{"compound": "HfZrO4", "space_group": "P-1", "system": "interstitial C, an ordered alloy, with the pure elements as reservoirs", "method": "hybrid DFT (HSE06)", "remark": "a lower state may be missing; not checked against measurements", "defect formation energy at mid-gap [eV]": 3.99, "defect charge state q (E_F at midgap) [e]": 2, "E_f(q = +4, E_F = E_VBM) [eV]": -6.13, "E_f(q = +2, E_F = E_VBM) [eV]": -1.46, "E_f(q = +1, E_F = E_VBM) [eV]": 2.15, "E_f(q = 0, E_F = E_VBM) [eV]": 5.77}
{"compound": "Hf0.25Zr0.75O2 in the monoclinic P21/c structure with 1.56% O-site vacancies, uncompensated", "system": "fully relaxed, single Zr24Hf8O63 SQS", "method": "HSE06 on r²SCAN+rVV10 geometries", "remark": "not checked against measurements", "energy above the polar orthorhombic phase (Pca2_1) [meV per formula unit]": -57.5}
{"compound": "gas-phase dissociative ionization e⁻ + CuF(dmap) → Cu(dmap) + F⁺ + 2 e⁻", "system": "dmap: 1-dimethylamino-2-propoxo", "method": "PBE0-D3(BJ)//ωB97X-D3(BJ)", "remark": "not checked against measurements; the double hybrid and the other functionals disagree", "thermochemical threshold at 0 K [eV]": 21.99}
{"compound": "a 3-atom Mo cluster on α-cristobalite SiO2(101) with 4.9 F per nm²", "method": "r²SCAN+rVV10", "remark": "this method missed its lab check; reactions weren't searched for, so a lower one may exist", "relative energy of the surface-bond-cleaving geometry versus the lowest-lying intact geometry [eV]": -1.15}
{"compound": "single gas-phase pair of neutral Ne and Cr atoms", "system": "lowest-energy state found, with respect to the isolated atoms", "method": "scalar-relativistic Hartree-Fock", "remark": "not checked against measurements", "interaction energy at a separation of 0.125 Å [eV]": 11708.7, "interaction energy at a separation of 0.15 Å [eV]": 8494.4, "interaction energy at a separation of 0.2 Å [eV]": 4848.1, "interaction energy at a separation of 0.25 Å [eV]": 3020.6, "interaction energy at a separation of 0.3 Å [eV]": 2026.6, "interaction energy at a separation of 0.35 Å [eV]": 1432.5}
{"compound": "gaseous TiI4⁻", "system": "doublet, anion of: titanium tetraiodide", "method": "ωB97X-D3(BJ)", "Ti Hirshfeld charge [e]": 0.11, "Hirshfeld charge q(I) per atom [e]": -0.28, "Hirshfeld ρ_s(Ti)": 0.92, "unpaired spin population on each iodine from Hirshfeld analysis": 0.02}
{"compound": "freestanding (110)-oriented rutile TiO2 (P42/mnm) film 4 cation layers thick", "system": "2×1 cell, with 1 × (O replaced by 2 F) on each face per 38 Å² cell", "method": "r²SCAN+rVV10", "remark": "not checked against measurements; the k-mesh can miss a band edge", "electron affinity E_vac − E_C (bulk E_C, avg. of both faces) [eV]": 5.88}
{"compound": "the 180° domain wall on (11-20) in R3c LiNb0.500Ta0.500O3", "system": "the Y wall, one random arrangement of 220 sites", "method": "r²SCAN+rVV10", "a_single-domain [angstrom]": 5.116, "single-domain lattice parameter c [angstrom]": 13.8}
{"compound": "baddeleyite (ZrO2)", "system": "Cu_Zr center, charge +1, spin 1, about C1 symmetry, nucleus: Zr with 7 O at 2.04 to 2.36 Å, 2.36 Å from the atom with the most spin", "method": "hybrid DFT (HSE06)", "remark": "hardly checked against measurements for such a metal; a lower, rearranged state exists; the isotropic part is numerically unsure by about 3 MHz; the isotropic part lacks core polarization", "a_iso(⁹¹Zr) [MHz]": 9.48}
{"compound": "pristine RuAl(110)", "system": "surface Al atom (bonded to 6 Ru and 4 Al, and to Cl of the adsorbate; level with the adsorbate-free surface's top heavy atom) beside reacted TiCl4 (split into Cl3Ti (on Al and Ru) and Cl (on Al and Ru)), θ = 1.00 nm⁻²", "method": "PBEsol ΔSCF on r²SCAN+rVV10 geometries", "remark": "its lab check passed, but had no case like this; other products may be lower", "Al 2p3/2 binding energy shift relative to the substrate peak [eV]": 0.77}
{"compound": "reaction Ru(C6H6)(chd)* + O* → Ru(C6H6)* + cyclo[CH(O)CH2CH2CHCHCH]* on Ru(0001) precovered with 5.0 O per nm²", "system": "1.59 nm² cell, chd: 1,3-cyclohexadiene", "method": "harmonic transition-state theory on optB88-vdW//rev-vdW-DF2", "remark": "the same calculation in rev-vdW-DF2 missed its lab check on clean surfaces' barriers; only an estimate, as no saddle converged; may be too fast, as any rise to the separated fragments isn't counted", "log₁₀(k_1/s⁻¹), forward step, per site with θ = 1 for each adsorbed reactant, T = 200 °C": -32.2, "log₁₀(k_1/s⁻¹), forward step, per site with θ = 1 for each adsorbed reactant, T = 300 °C": -24.2, "log₁₀(k_1/s⁻¹), forward step, per site with θ = 1 for each adsorbed reactant, T = 400 °C": -18.6}
{"compound": "gas-phase dissociation SiCl3(OtBu)⁺ → SiCl2(OtBu) + Cl⁺", "method": "ωB97M-V//ωB97X-D3(BJ)", "remark": "not checked against measurements", "dissociation energy at 0 K [eV]": 7.99}